Calculations on triclinic IrTe₂ (r²SCAN geometry, a < b < c setting) with r²SCAN + Boltzmann transport with a constant mean free path (remark: not checked against measurements; without dispersion, so weakly bound layers or chains may lie too far apart) yield a three-axis-averaged transverse orbital Δρ/ρ(0) at Bℓ = 100 T nm (ℓ the mean free path) of 3.3 %, a three-axis-averaged transverse orbital Δρ/ρ(0) at Bℓ = 1000 T nm (ℓ the mean free path) of 87 %, an ordinary (orbital) longitudinal magnetoresistance averaged over three axes at a field–mean-free-path product of 100 T nm of 1.6 % and an ordinary (orbital) longitudinal magnetoresistance averaged over three axes at a field–mean-free-path product of 1000 T nm of 27 %.
Calculations on the reaction SiH2I2(g) → SiH2I* + I* (dissociative adsorption; the two halves go to neighbouring atoms of two dimers in one row) at whichever two nearby dimer atoms give the lowest path (bare Si and bare Si) on bare Si(001)-2×1 surface (2.36 nm² supercell) with transition-state theory on r²SCAN+rVV10 (remark: this method missed its lab check on barriers; a lower path may exist; a state with two lone dangling bonds may have a lower, spin-polarized form) yield a common logarithm of the rate constant in s⁻¹ for the adsorbed reactant to cross the barrier at 800 °C of 11.6 and a common logarithm of the rate constant in s⁻¹ for the adsorbed reactant to cross the barrier at 1000 °C of 11.7.
Calculations on the gas-phase dissociative ionization e⁻ + AlMe2(NH2) → AlMe(NH2)⁺ + CH3 + 2 e⁻ with ωB97M-V//ωB97X-D3(BJ) (remark: not checked against measurements) yield a minimum energy thermochemically required for the reaction at 0 K of 9.93 eV.
Calculations on iPrOH adsorbed on bare Ge(100), with buckled dimers (p(2×2)) (coverage 0.78 per nm², intact) with r²SCAN+rVV10 yield a min. d(O–Ge), adsorbate O to surface Ge of 2.12 angstrom, a largest change in C-O bond length on adsorption of 0.052 angstrom, a largest change in O-H bond length on adsorption of 0.011 angstrom and a largest Δr(C–C) upon adsorption of -0.011 angstrom.
Calculations on the reaction NH* + O* → OH* + N* on Sc/Si-terminated ScSi(010) (axes c < a < b) with rev-vdW-DF2 (remark: not checked against measurements; the program warned about an electronic state) yield a ΔE_rxn (species adsorbed separately) of 0.22 eV.
Calculations on a (110)-stacked superlattice of perovskite-structured SrTiO₃ and BaTiO₃ (2 and 2 cation planes in turn, stress-free, space group Pc, pseudocubic axes a ≤ b, single domain at 0 K and fixed strain) with r²SCAN+rVV10 with PBEsol's Born charges and ε∞ (remark: this method missed its lab check; seems to include a switch that may be irreversible; the cell is polar, so this may be a frozen ferroelectric's response; omits the quantum motion that keeps real SrTiO3 non-polar) yield a secant permittivity along the layer normal between ±1 MV/cm of 356, a P(1 MV/cm) − P(0) normal to the layers of 31.45 μC cm⁻² and a stored energy density ∫E dP from 0 to 1 MV/cm normal to the layers of 6.11 J/cm³.
With DFT (PBEsol), we obtain for Rh self-diffusion along the coherent interface of Rh(111) with Ru(0001) (1:1 lattice match, 0° rotation, strains of -0.6% and -0.6% in Ru) (remark: the same calculation in r2SCAN missed its lab check; an idealized interface) a vacancy formation energy E_v^f (Rh) of 2.02 eV and an energy of formation of a Rh self-interstitial of 7.02 eV.
Calculations on the gas-phase reaction ZnF2 + H2O → ZnF(OH) + HF with PBE0-D3(BJ) (remark: not checked against measurements) yield a ΔH(298 K) of reaction of 23.3 kJ/mol and a molar reaction entropy Δ_rS_m at 298 K and 1 bar of 9 J/(mol K).
With optB88-vdW//rev-vdW-DF2, we obtain for SiClI_ads → SiI_ads + Cl_ads on silicon-terminated TaSi₂(101̄2) (remark: the same calculation in rev-vdW-DF2 missed its lab check) an intrinsic activation energy of the surface step, from the adsorbed reactant of 0.36 eV.
With scalar-relativistic PBE0, we obtain for a pair of neutral Kr and Mo atoms in vacuum (classical trajectories on the repulsive branch of the lowest potential curve found, at the stated c.m. energy) (remark: not checked against measurements) a MTCS at 100 eV of 4.90 Å², a MTCS at 300 eV of 3.04 Å², a MTCS at 1000 eV of 1.61 Å² and a MTCS at 3000 eV of 0.841 Å².
With dielectric-dependent range-separated hybrid r²SCAN, we obtain for an adatom of S on free-standing monolayer 1T-SnS2 (remark: such values missed their lab check) a transition level (0/+2) above E_v of 1.19 eV, a transition level (0/+2) below E_c of 2.39 eV and a vacuum-referenced (+2/0) charge transition level of -6.83 eV.
With r2SCAN meta-GGA, we obtain for near-interface oxygen vacancy in a-ZrO₂/a-Al₂O₃ (5.4 Å from interface 1 in a-ZrO₂, coordinated by 3 Zr) (remark: one site in one model; a metastable level in HSE06; the glass itself may hold the carrier; a lower structure may be missing; the same calculation in HSE06 missed its lab check) an E_t − E_v (+2/+1), a-ZrO₂ of 3.33 eV.